Computed values

Ba2HfS4 (I4/mmm) by HSE06 => theoretical band gap 1.6 eV
intermetallic Ca2Ni2Ga (C2/m, #12) by r2SCAN-L => theoretical band gap 0.0 eV
indium manganese gallium fluoride InMnGaF6 (P312, #149), -3% biaxial strain parallel to (0001) by GW (G₀W₀@r2SCAN) => theoretical band gap 5.9 eV
vanadium molybdenum nitride VMoN (P31m, #157), constrained to the TiMoN lattice by revTPSS => theoretical band gap 0.0 eV
Cu2GeSTe2 (Imm2, #44), -1.5% [001] uniaxial strain by HSE06 => theoretical band gap 0.0 eV
intermetallic NbVFe (Imma, #74), +2.4% (010) biaxial strain, out-of-plane dimension fixed by BLYP => theoretical band gap 0.0 eV
ordered Al0.5In0.5Se (Cm, #8) by r2SCAN => theoretical band gap 0.0 eV
intermetallic Mg3La3Zn2Al (P-62m, #189) by HSEsol => theoretical band gap 0.0 eV